Task: estimate the HSE result for rhombohedral RbSmO2 (R-3m) (+1.5% axial strain along [0001] at fixed cross-section).
Answer: calculated electronic band gap 0.00 eV

Task: estimate the HSE12 result for monoclinic KPN5O2 (P2_1/c).
Answer: calculated electronic band gap 0.00 eV